* La2AgInS5 (Cmc21): r²SCAN electron DOS effective mass 0.51 m₀, effective density of states in the conduction band at 300 K 9.1e+18 cm⁻³, gap to the next-higher conduction band 0.16 eV, hole effective mass mp* 1.2 m₀, density of states effective mass of holes 1.2 m₀, hole effective density of states (Nv) at 300 K 3.4e+19 cm⁻³
* Li2CdMnF6 (R3): r²SCAN+U electron DOS effective mass 0.36 m₀, effective density of states in the conduction band at 300 K 5.3e+18 cm⁻³, energy separation to the next conduction band of the same spin 4.25 eV, exchange splitting between the conduction band minima of the two spin channels 0.28 eV, hole effective mass mp* 20 m₀, density of states effective mass of holes 22 m₀
* Na3RhTi2S6 (C2/m): r²SCAN electron DOS effective mass 3.7 m₀, effective density of states in the conduction band at 300 K 1.8e+20 cm⁻³, energy separation to the next conduction band of the same spin 0.00 eV, exchange splitting between the conduction band minima of the two spin channels 0.20 eV, hole effective mass mp* 1.4 m₀, density of states effective mass of holes 1.2 m₀
* Hf3GeO8 (I-42m): r²SCAN electron DOS effective mass 3.2 m₀, effective density of states in the conduction band at 300 K 1.5e+20 cm⁻³, gap to the next-higher conduction band 0.00 eV, hole effective mass mp* 2.6 m₀, density of states effective mass of holes 3.9 m₀, hole effective density of states (Nv) at 300 K 2e+20 cm⁻³
* SrAg2SnSe4 (I222): r²SCAN+rVV10 electron DOS effective mass 0.27 m₀, effective density of states in the conduction band at 300 K 3.6e+18 cm⁻³, gap to the next-higher conduction band 1.35 eV, hole effective mass mp* 0.35 m₀, density of states effective mass of holes 0.38 m₀, hole effective density of states (Nv) at 300 K 5.9e+18 cm⁻³
* Rb2Pb2USe6 (C2/m): r²SCAN+rVV10 electron DOS effective mass 30 m₀, effective density of states in the conduction band at 300 K 4.2e+21 cm⁻³, gap to the next-higher conduction band 0.22 eV, hole effective mass mp* 1.1 m₀, density of states effective mass of holes 2.3 m₀, hole effective density of states (Nv) at 300 K 8.5e+19 cm⁻³
* AgPb2IBr4 (C2/m): r²SCAN+rVV10 electron DOS effective mass 1.1 m₀, effective density of states in the conduction band at 300 K 2.8e+19 cm⁻³, gap to the next-higher conduction band 0.10 eV, hole effective mass mp* 1.2 m₀, density of states effective mass of holes 2.0 m₀, hole effective density of states (Nv) at 300 K 7.3e+19 cm⁻³
* Li4CuCo5O12 (C2/m): r²SCAN+U electron DOS effective mass 13 m₀, effective density of states in the conduction band at 300 K 1.2e+21 cm⁻³, energy separation to the next conduction band of the same spin 0.46 eV, hole effective mass mp* 17 m₀, density of states effective mass of holes 9.9 m₀, hole effective density of states (Nv) at 300 K 7.8e+20 cm⁻³
* C8H6Mn2O6S3 (P21/m): r²SCAN+rVV10 electron DOS effective mass 6.4 m₀, effective density of states in the conduction band at 300 K 4.1e+20 cm⁻³, gap to the next-higher conduction band 0.44 eV, density of states effective mass of holes 20 m₀, hole effective density of states (Nv) at 300 K 2.3e+21 cm⁻³, energy separation ΔE to the next valence band 0.00 eV
* NaPaS3 (R-3): r²SCAN+rVV10 electron DOS effective mass 11 m₀, effective density of states in the conduction band at 300 K 8.9e+20 cm⁻³, gap to the next-higher conduction band 0.02 eV, hole effective mass mp* 4.4 m₀, density of states effective mass of holes 12 m₀, hole effective density of states (Nv) at 300 K 1.1e+21 cm⁻³
* RbAuUSe2S (C2/m): r²SCAN+rVV10 electron DOS effective mass 8.4 m₀, effective density of states in the conduction band at 300 K 6.1e+20 cm⁻³, energy separation to the next conduction band of the same spin 0.00 eV, hole effective mass mp* 7.1 m₀, density of states effective mass of holes 6.4 m₀, hole effective density of states (Nv) at 300 K 4.1e+20 cm⁻³
* Ba7Cr(BO3)6 (P-1): r²SCAN+U electron DOS effective mass 12 m₀, effective density of states in the conduction band at 300 K 1e+21 cm⁻³, energy separation to the next conduction band of the same spin 2.43 eV, exchange splitting between the conduction band minima of the two spin channels 1.91 eV, hole effective mass mp* 14 m₀, density of states effective mass of holes 10 m₀
* MoFe2P12 (Pbcn): r²SCAN electron DOS effective mass 1.1 m₀, effective density of states in the conduction band at 300 K 2.8e+19 cm⁻³, gap to the next-higher conduction band 0.00 eV, hole effective mass mp* 1.5 m₀, density of states effective mass of holes 2.0 m₀, hole effective density of states (Nv) at 300 K 7e+19 cm⁻³
* marcasite-type NiSe2 (Pnnm): r²SCAN electron DOS effective mass 2.7 m₀, effective density of states in the conduction band at 300 K 1.1e+20 cm⁻³, energy separation to the next conduction band of the same spin 0.00 eV, hole effective mass mp* 0.59 m₀, density of states effective mass of holes 1.4 m₀, hole effective density of states (Nv) at 300 K 4.2e+19 cm⁻³
* LiHP2O6 (C2/c): r²SCAN electron DOS effective mass 0.58 m₀, effective density of states in the conduction band at 300 K 1.1e+19 cm⁻³, gap to the next-higher conduction band 1.93 eV, hole effective mass mp* 6.7 m₀, density of states effective mass of holes 10 m₀, hole effective density of states (Nv) at 300 K 8.1e+20 cm⁻³
* Fe17InO24 (Imm2): r²SCAN+U electron DOS effective mass 1.6 m₀, effective density of states in the conduction band at 300 K 4.9e+19 cm⁻³, energy separation to the next conduction band of the same spin 0.15 eV, exchange splitting between the conduction band minima of the two spin channels 0.71 eV, hole effective mass mp* 7.0 m₀, density of states effective mass of holes 5.6 m₀
* K2PmErTe4 (P2/m): r²SCAN+rVV10 electron DOS effective mass 0.99 m₀, effective density of states in the conduction band at 300 K 2.5e+19 cm⁻³, gap to the next-higher conduction band 0.03 eV, hole effective mass mp* 0.52 m₀, density of states effective mass of holes 1.0 m₀, hole effective density of states (Nv) at 300 K 2.5e+19 cm⁻³
* Ag2Nb4O11 (R3c): r²SCAN electron DOS effective mass 6.4 m₀, effective density of states in the conduction band at 300 K 4.1e+20 cm⁻³, gap to the next-higher conduction band 0.00 eV, hole effective mass mp* 6.3 m₀, density of states effective mass of holes 13 m₀, hole effective density of states (Nv) at 300 K 1.2e+21 cm⁻³
* BaSrCaBr6 (P-31c): r²SCAN+rVV10 electron DOS effective mass 0.38 m₀, effective density of states in the conduction band at 300 K 5.9e+18 cm⁻³, gap to the next-higher conduction band 0.58 eV, hole effective mass mp* 2.8 m₀, density of states effective mass of holes 4.5 m₀, hole effective density of states (Nv) at 300 K 2.4e+20 cm⁻³
* Sr3CaCu4O8 (Pmmm): r²SCAN electron DOS effective mass 1.7 m₀, effective density of states in the conduction band at 300 K 5.7e+19 cm⁻³, energy separation to the next conduction band of the same spin 0.60 eV, hole effective mass mp* 0.48 m₀, density of states effective mass of holes 3.8 m₀, hole effective density of states (Nv) at 300 K 1.9e+20 cm⁻³
* KMoOCl4 (P21/c): r²SCAN+U+rVV10 electron DOS effective mass 7.5 m₀, effective density of states in the conduction band at 300 K 5.2e+20 cm⁻³, energy separation to the next conduction band of the same spin 0.00 eV, density of states effective mass of holes 21 m₀, hole effective density of states (Nv) at 300 K 2.3e+21 cm⁻³, valence-band separation Ev1 − Ev2 within the VBM spin channel 0.00 eV
* CeMg2TiN4 (Pmn21): r²SCAN electron DOS effective mass 13 m₀, effective density of states in the conduction band at 300 K 1.1e+21 cm⁻³, gap to the next-higher conduction band 0.00 eV, hole effective mass mp* 1.1 m₀, density of states effective mass of holes 2.2 m₀, hole effective density of states (Nv) at 300 K 7.9e+19 cm⁻³
* SrSn2GeBr8 (P2/m): r²SCAN+rVV10 electron DOS effective mass 1.8 m₀, effective density of states in the conduction band at 300 K 5.8e+19 cm⁻³, gap to the next-higher conduction band 0.00 eV, hole effective mass mp* 0.60 m₀, density of states effective mass of holes 0.58 m₀, hole effective density of states (Nv) at 300 K 1.1e+19 cm⁻³
* Ba4O3F2 (C2/m): r²SCAN electron DOS effective mass 0.96 m₀, effective density of states in the conduction band at 300 K 2.4e+19 cm⁻³, gap to the next-higher conduction band 0.51 eV, hole effective mass mp* 5.8 m₀, density of states effective mass of holes 10 m₀, hole effective density of states (Nv) at 300 K 8.2e+20 cm⁻³
* La2FePdO6 (C2/m): r²SCAN+U electron DOS effective mass 1.2 m₀, effective density of states in the conduction band at 300 K 3.1e+19 cm⁻³, energy separation to the next conduction band of the same spin 1.35 eV, exchange splitting between the conduction band minima of the two spin channels 0.48 eV, hole effective mass mp* 1.0 m₀, density of states effective mass of holes 1.2 m₀
* RbAuS3 (C2/c): r²SCAN+rVV10 electron DOS effective mass 0.78 m₀, effective density of states in the conduction band at 300 K 1.7e+19 cm⁻³, gap to the next-higher conduction band 0.44 eV, hole effective mass mp* 1.8 m₀, density of states effective mass of holes 3.9 m₀, hole effective density of states (Nv) at 300 K 1.9e+20 cm⁻³
* clinopyroxene NaScGe2O6: r²SCAN electron DOS effective mass 0.49 m₀, effective density of states in the conduction band at 300 K 8.7e+18 cm⁻³, gap to the next-higher conduction band 1.32 eV, hole effective mass mp* 4.5 m₀, density of states effective mass of holes 4.6 m₀, hole effective density of states (Nv) at 300 K 2.5e+20 cm⁻³
* ordered Mg0.25Zn0.75F2 (Cm): r²SCAN electron DOS effective mass 0.53 m₀, effective density of states in the conduction band at 300 K 9.6e+18 cm⁻³, gap to the next-higher conduction band 3.04 eV, hole effective mass mp* 4.1 m₀, density of states effective mass of holes 7.5 m₀, hole effective density of states (Nv) at 300 K 5.1e+20 cm⁻³
* C3H11AlOSi (C2/c): r²SCAN+rVV10 electron DOS effective mass 1.1 m₀, effective density of states in the conduction band at 300 K 2.7e+19 cm⁻³, gap to the next-higher conduction band 0.47 eV, hole effective mass mp* 5.4 m₀, density of states effective mass of holes 9.2 m₀, hole effective density of states (Nv) at 300 K 7e+20 cm⁻³
* Cs3Cd2Br3Cl4 (Immm): r²SCAN+rVV10 electron DOS effective mass 0.56 m₀, effective density of states in the conduction band at 300 K 1e+19 cm⁻³, gap to the next-higher conduction band 1.31 eV, hole effective mass mp* 2.3 m₀, density of states effective mass of holes 7.3 m₀, hole effective density of states (Nv) at 300 K 5e+20 cm⁻³
* B2AsP (I-42d): r²SCAN electron DOS effective mass 0.69 m₀, effective density of states in the conduction band at 300 K 1.4e+19 cm⁻³, gap to the next-higher conduction band 0.47 eV, hole effective mass mp* 0.34 m₀, density of states effective mass of holes 0.91 m₀, hole effective density of states (Nv) at 300 K 2.2e+19 cm⁻³
* CaLaFeO4 (C2221): r²SCAN+U electron DOS effective mass 8.5 m₀, effective density of states in the conduction band at 300 K 6.3e+20 cm⁻³, energy separation to the next conduction band of the same spin 0.00 eV, hole effective mass mp* 0.94 m₀, density of states effective mass of holes 2.2 m₀, hole effective density of states (Nv) at 300 K 8.4e+19 cm⁻³